Computed values

At the rev-vdW-DF2 level, Hf₃SSeTe₄ (P3m1, #156) (under biaxial strain of +1.6% in the (0001) plane, other dimensions fixed) shows a density of electronic states g(E) within roughly 0.2 eV on either side of the Fermi level of 0.214 states/eV per atom, a strain energy Es of 3.850 meV atom⁻¹ and an average in-plane stress (tensile positive) of 1.427 GPa.